{"formula": "Si-I", "case": "substitutional Ni, charge -1, spin 1/2, about Cs symmetry, nucleus: Si with 1 Ni at 2.24 Å and 3 Si at 2.30 to 2.38 Å, 2.24 Å from the atom with the most spin", "xc": "PBEsol on HSE06 geometries", "remark": "not the lowest state that a search found; the ground state is unsure", "local spin population from Voronoi analysis [electrons]": 0.017}
{"formula": "amorphous Si3N4 with 4.3 NH2 and 4.3 NH per nm²", "case": "reaction MeSO3H → CH3SO3* + H* (MeSO3H = methanesulfonic acid), 1.16 nm² cell, gas at 10 Pa", "xc": "transition-state theory on rev-vdW-DF2//r2SCAN+rVV10", "remark": "this method missed its lab check on sticking probabilities; its edge-sharing tetrahedra may be unusually reactive; no saddle was found; one patch of a glass that a learned potential made; the product can fall back, so it assumes a further step that takes 1 s; the slab has a lower form", "log10(net TOF / s⁻¹) at 150 °C, without competing reactions": 4.4, "log10(net TOF / s⁻¹) at 250 °C, without competing reactions": 2.5, "log10(net TOF / s⁻¹) at 350 °C, without competing reactions": -0.1, "log10(net TOF / s⁻¹) at 450 °C, without competing reactions": -2.0}
{"formula": "substitutional P at the Ni site of the Σ5 (210)[001] symmetric tilt grain boundary in CsCl-type NiAl", "case": "one solute atom per 0.73 nm²", "xc": "r²SCAN", "remark": "not checked against measurements", "segregation energy at the most stable site, relative to a substitutional site in bulk NiAl (negative = favorable segregation) [eV]": -1.49}
{"formula": "InGaZnO4 quenched into the amorphous state at 270 K ps⁻¹", "case": "In atom (neighbours O at 2.06, 2.07, 2.28, 2.29 and 2.40 Å; nearest metal Ga at 3.21 Å; 1.85 Å from the defect) at an O vacancy (charge +2; the missing O was bonded to 1 In, 1 Ga and 1 Zn; nearest metals In at 1.9 Å, Zn at 2.0 Å, Ga at 2.5 Å, Ga at 3.1 Å and Ga at 3.3 Å)", "xc": "r2SCAN ΔSCF", "remark": "not checked against measurements; a learned potential made the glass; without the cell's charged background, about 0.2 eV higher per unit of positive charge", "In 3d XPS binding energy shift vs. the mean over In atoms in the defect-free film [eV]": 0.35}
{"formula": "IrAl (110) face, CsCl-type, carrying 7.9 deposited oxygen atoms per square nanometre, put down at random and annealed", "case": "mean of 2 samples, 101 Å² surface cell", "xc": "r²SCAN", "remark": "not checked against measurements; a wider cell would probably scatter more", "k∥-conserving fraction of electron reflection": 0.79, "interband reflection probability of electrons": 0.12}
{"formula": "monoclinic HfO2", "case": "Si atom occupying a Hf lattice site adjacent to a Hf vacancy, charge -3, spin 1/2, about C1 symmetry, nucleus: Hf with 7 O at 2.02 to 2.26 Å, 3.65 Å from the atom with the most spin", "xc": "r2SCAN on HSE06 geometries", "remark": "the isotropic part lacks core polarization", "isotropic hyperfine coupling constant of ¹⁷⁷Hf [MHz]": -2.30, "¹⁷⁷Hf anisotropic hyperfine parameter b (A∥ = a + 2b) [MHz]": 0.06}
{"formula": "the product complex of the gas-phase reaction SiCl(CH3)3 + Si(OH)3(Si(OH)3) → Si(CH3)3(Si(OH)3) + SiCl(OH)3", "case": "singlet; second reactant: a molecular model of an oxygen vacancy, which is an Si-Si bond; surface modeled: silica", "xc": "ωB97X-D3(BJ)", "S − S(separated reactants) at 298 K and 1 bar [J/(mol K)]": -170.2, "net Hirshfeld charge on the first reactant moiety [e]": -0.11}
{"formula": "amorphous In-Ga-Zn oxide (In:Ga:Zn = 4:1:1)", "case": "O atom (neighbours Ga at 1.84 Å (which has 4 O), In at 2.08 Å (5 O), In at 2.14 Å (5 O), Zn at 2.32 Å (5 O); 2.85 Å from the defect) at an O vacancy holding two H (charge 0; as two H on metals; the missing O was bonded to 2 In, 1 Ga and 1 Zn; nearest metals Ga at 2.0 Å, In at 2.4 Å, Zn at 2.4 Å, In at 2.5 Å and In at 3.2 Å)", "xc": "LAK on r2SCAN geometries", "remark": "such values missed their lab check; a learned potential made the glass", "NQCC C_Q for ¹⁷O [MHz]": -3.34, "quadrupolar asymmetry parameter ηQ": 0.49}
{"formula": "dried non-crystalline SiO2 featuring exposed, strained Si sites and free OH groups at an areal density of 1.4 nm⁻²", "case": "MoCl5 adsorbed on a full inhibitor layer of aniline (bound by aniline → C6H6N* + H*; 1.4 per nm²), less one molecule per cell,, 1.45 nm² cell", "xc": "rev-vdW-DF2//r2SCAN+rVV10", "remark": "not checked against measurements; one patch of a glass that a learned potential made; the slab has a lower form", "molecular adsorption energy, E(surface + molecule) − E(surface) − E(molecule) [eV]": -0.73}
{"formula": "amorphous In-Zn oxide (In:Zn = 1:2)", "case": "O atom (bonded to 1 In and 3 Zn; 2.88 Å from the defect) at interstitial H (charge -1; as H on metal; nearest metals Zn at 1.6 Å, In at 2.3 Å, In at 2.5 Å, Zn at 2.8 Å and In at 3.1 Å)", "xc": "r²SCAN", "remark": "not checked against measurements; a learned potential made the glass; the structure isn't a minimum in HSE06; usually not the lowest form at this charge; includes a lasting rearrangement of the glass; without the cell's charged background, about 0.2 eV higher per unit of positive charge; with the core hole its sign may differ", "initial-state O 1s core-level binding energy shift relative to the O average in the defect-free film [eV]": 0.06, "change in the atom's initial-state O 1s binding energy on introducing the defect [eV]": 0.02}
{"formula": "InGaZnO4 (R3m) with Nb on 25% of the Zn sites (3.1×10²¹ cm⁻³)", "case": "crystal with Ga and Zn in separate layers, periodic array of neutral dopants, at the undoped r2SCAN lattice", "xc": "r²SCAN", "remark": "not checked against measurements", "direction-averaged linear strain of the lattice at zero stress [%]": 1.085, "c-axis strain εc for an unconstrained cell [%]": 1.515, "strain ⊥ c expected on cell optimisation [%]": 0.870, "linear lattice strain per unit dopant concentration [Å^3]": 3.54, "computed strain-induced band-gap shift (dopant lattice strain only) [eV]": -0.136}
{"formula": "gas-phase reaction ZnH(NMe2) → ZnH2 + MeN=CH2", "xc": "transition-state theory on CCSD(T)//PBE0-D3(BJ)", "remark": "not checked against measurements", "log10 k_uni (s⁻¹) in the high-pressure limit at 200 °C": -5.3, "log10 k_uni (s⁻¹) in the high-pressure limit at 300 °C": -2.0, "log10 k_uni (s⁻¹) in the high-pressure limit at 400 °C": 0.4}